First-principles data

GGA-PBEsol run on α-cristobalite SiO2(101) with 4.9 single silanols per nm², band of the skeletal bend at C bonded to O and Ru (mixed with the skeletal bend at Ru bonded to six C and O; bend of OH bonded to Ru and Si; the 3rd highest in wavenumber of 3 such; one mode per cell) at the reacting site after the step Ru(chd)(CO)3 → Ru(chd)(CO)2* + CO (chd = 1,3-cyclohexadiene), 1.6 nm² cell (remark: such values missed their lab check in r2SCAN+rVV10; the product may have lower forms; less sure, as it couples to atoms that were held) finished: harmonic frequency ω = 434 cm^-1